{"compound": "bare diamond(100) with an (2×1) reconstruction of symmetric dimers", "system": "reacted SiMe3Cl (split into C2H6ClSi (on C) and CH3 (on C)), surface concentration Γ = 0.99 nm⁻²", "method": "r2SCAN on r2SCAN+rVV10 geometries", "remark": "other products may be lower", "ΔE_vac relative to the adsorbate-free surface [eV]": -0.74}
{"compound": "As_Se in free-standing monolayer GaSe", "method": "HSE06", "remark": "a lower bound, as the guest's own compounds aren't counted; not checked against measurements", "E^f[D^0] at the Ga-rich limit, with solid As as the As reservoir [eV]": 0.43, "E^f[D^0] at the Se-rich limit, with solid As as the As reservoir [eV]": 1.85}
{"compound": "wurtzite gallium(III) nitride", "system": "pair made of a Mn substitutional on Ga and a N monovacancy, charge +2, spin 3/2, about Cs symmetry, nucleus: Ga with 3 N at 1.89 Å, 3.45 Å from the atom with the most spin", "method": "r2SCAN on HSE06 geometries", "remark": "may be spin-contaminated", "C_Q(⁶⁹Ga) [MHz]": 85.8, "Voronoi spin population of the atom [electrons]": -0.120}
{"compound": "gas-phase TaH(CH3O)4···BH3 adduct formed prior to ligand exchange to TaH2(CH3O)3 and BH2OCH3", "system": "total electron spin 0", "method": "PW6B95-D3(BJ)//ωB97X-D3(BJ)", "remark": "not checked against measurements", "relative enthalpy at 298 K (vs. separated reactants) [kJ mol⁻¹]": -171.0}
{"compound": "germanium (Ge)", "space_group": "Fd-3m", "system": "C replacing Ge at a full screw dislocation, Burgers vector 1/2⟨110⟩, line along ⟨110⟩, core structure: glide set, reconstructed with a double period, one defect per 16.1 Å of line", "method": "r2SCAN", "shortest interatomic distance to C at the core in charge state 0 [Å]": 2.05, "Loewdin partial charge of the carbon atom at the dislocation core, for overall defect charge 0 [e]": -0.63, "distance from the dislocation core center to the most stable site, q = 0 [Å]": 4.3, "percentage excess in Voronoi volume, in the pristine core, at its preferred site in charge state 0 [%]": -3.3}
{"compound": "bare InP(110)", "system": "C atom (in C2H6Al; bonded to 3 H and Al; C-Al 1.98 Å) of the adsorbed product of the step AlMe3 → AlMe2* + Me*, coverage 0.68 per nm²", "method": "r2SCAN+rVV10", "remark": "the product may have lower forms", "minimum bond distance r_min(C–H) [Å]": 1.09, "longest C–H bond [Å]": 1.10, "height relative to the topmost heavy atom of the surface before adsorption [Å]": 1.5}
{"compound": "B1 magnesia", "system": "Hg substitutional on Mg, M_tot = 2 μ_B at q = +2, M_tot = 1 μ_B at q = +1", "method": "HSE06", "configuration-coordinate difference ΔQ between the q = +2 and q = +1 equilibrium geometries [amu^½ Å]": 1.20, "largest atomic displacement between the +2 and +1 charge states [Å]": 0.14}
{"compound": "amorphous oxide of In and Ga in the atomic ratio 1:5", "system": "O atom (neighbours Ga at 1.86 Å (which has 5 O), Ga at 1.89 Å (5 O), In at 2.11 Å (6 O)), non-defective cell, melt-quench realization 4, spectrum broadened by 1 eV, photon energies calibrated using the experimental ZnO peak", "method": "r2SCAN with half a core hole", "remark": "such values missed their lab check; a learned potential made the glass", "leading-edge position of the O K-edge XAS at σ_abs = 0.25 Mb [eV]": 532.29, "intensity-weighted mean energy of the O K-edge absorption (528–548 eV) [eV]": 539.60, "O K-edge NEXAFS peak position (1st of 3) [eV]": 534.8, "photon energy of O K-edge absorption peak 2 of 3 [eV]": 540.5, "O K-edge absorption peak energy (3rd of 3 peaks) [eV]": 541.7}